Simulation summary

At the r²SCAN+rVV10 level, tetragonal ordered CrSe₀.₂₅S₀.₇₅ (space group I4/mmm, tetragonal) shows a density of 4.79 g/cm³, an energy above competing phases of 26 meV/atom, a cohesive energy of 4.20 eV/atom and a states at Fermi level of 0.38 per eV per atom. According to HSE06, trigonal AsIn₂Te (space group P-3m1, trigonal) has a theoretical least direct gap of 0.78 eV and a theoretical band gap with spin-orbit coupling of 0.70 eV. At the r²SCAN level, the (210) surface of Co5Pt4Ge (space group P4/m) shows a surface energy of 1.74 J/m². According to r²SCAN, tetragonal molybdenum cadmium tin boride (Mo₄CdSnB₄) (space group I-42m, tetragonal) has a density of 8.35 g/cm³, an energy above competing phases of 65 meV/atom, a cohesive energy of 5.52 eV/atom and a states at Fermi level of 0.35 per eV per atom. According to r²SCAN+rVV10, TcBTeO8 (space group C2221) has a formation energy of -1.38 eV per atom. At the r²SCAN level, monoclinic Hf₆N₄S₄Sr (space group P2/m, monoclinic) shows a density of 9.12 g/cm³, an energy above competing phases of 140 meV/atom, a cohesive energy of 6.54 eV/atom and a states at Fermi level of 0.35 per eV per atom. At the r²SCAN0 level, orthorhombic Al₁₆GeHf₇O₄₀ (space group Pmm2, orthorhombic) shows a theoretical band gap of 7.76 eV. According to G0W0 with spin-orbit coupling, tetragonal sodium mercury telluride (Na₄HgTe₂) (space group P4/mmm, tetragonal) has a theoretical band gap of 1.80 eV. At the r²SCAN level, cubic intermetallic ScWRu₂ (space group Fm-3m, cubic) shows a volume of 15.3 Å³ per atom. According to r²SCAN, the (10-1) surface of Ir2Ge5 (space group C2/c) has a surface energy of 0.92 J/m². At the r²SCAN level, neutral V_O in monoclinic gallium aluminum oxide (Ga₂Al₄O₉) (space group C2/m, monoclinic) (at the O-rich extreme) shows a formation energy of 4.34 eV. At the r²SCAN level, tetragonal intermetallic LaAgPb₂ (space group P4/mmm, tetragonal) shows a shear modulus of 25 GPa and a Young's modulus of 66 GPa. According to r²SCAN, tetragonal lanthanum beryllium boride (La₂BeB₇) (space group P4bm, tetragonal) has a magnetic moment of 0.00 μB per atom. At the r²SCAN+rVV10 level, trigonal As₂MgO₆ (space group P-31m, trigonal) shows a density of 5.06 g/cm³, an energy above competing phases of -70 meV/atom and a cohesive energy of 4.62 eV/atom. At the r²SCAN+rVV10 level, orthorhombic InO₅PZn (space group Pnma, orthorhombic) shows a theoretical band gap of 3.33 eV. At the r²SCAN level, tetragonal CsSiTe₂ (space group I-42m, tetragonal) shows a formation energy of -0.65 eV per atom. At the PET-MAD corrected by r²SCAN+rVV10, by classical dynamics level, Cu7S4 (space group Pnma) (element: Cu, temperature: 600, vacancies: 0) shows a log tracer diffusion coefficient of Cu (or its upper limit) at 600 K in the perfect crystal of -5.31 log₁₀ of cm²/s and an activation energy of Cu's diffusion in the perfect crystal, in dynamics under a potential corrected by DFT of 0.23 eV. According to DD-r²SCANH with spin-orbit coupling, cubic lithium copper sulfide (LiCu₃S₂) (space group Pn-3m, cubic) has a theoretical band gap of 0.79 eV. According to r²SCAN+D4, rhombohedral Ga₂SbSe₂ (space group R-3m, rhombohedral) has a volume of 27.3 Å³ per atom. At the r²SCAN level, the (010) surface of Ba3HfO5 (space group Amm2) shows a surface energy of 0.82 J/m². At the HSE06 level, monoclinic GdO₂₈Sn₂TaV₈ (space group Pc, monoclinic) shows a theoretical band gap of 4.06 eV. According to r²SCANh, triclinic bismuth gold oxide (BiAuO₂) (space group P-1, triclinic) has a magnetic moment of 0.00 μB per atom. According to r²SCAN, cubic intermetallic ThAg₂In (space group Fm-3m, cubic) has a formation energy of -0.25 eV per atom. At the r²SCAN level, the (001) face of tetragonal lithium calcium oxide (Li₄CaO) (space group P4/nmm, tetragonal) (remark: on the CaO side of (001), N next to Ca, H to O) shows an energy of NH3's fragments side by side in r2SCAN of -0.15 eV.